{"compound": "Ruddlesden-Popper Ba2O4Zr", "space_group": "I4/mmm", "system": "substitutional gallium on the zirconium site", "method": "the study of a defect (r2SCAN, against HSE06's band edges, with one trapped carrier's self-interaction removed)", "ΔH_f of the defect at E_F = E_VBM + E_g/2 in its most favorable growth limit [eV]": -0.06}
{"compound": "AlGaSb2", "space_group": "P-4m2", "system": "hydrogen interstitial", "method": "the study of a defect (r2SCAN+rVV10, against HSE06's band edges)", "ΔH_f of the defect at E_F = E_VBM + E_g/2 in its most favorable growth limit [eV]": 1.79}